{"compound": "bare Co(0001)", "system": "reaction HfCl4 → HfCl3* + Cl*, 0.84 nm² cell", "method": "r2SCAN+rVV10", "Bader charge of the reacting Co atom at the transition state [e]": 0.03, "Bader charge of the reacting Hf atom at the transition state [e]": 2.07, "Bader charge of the reacting Cl atom at the transition state [e]": -0.63}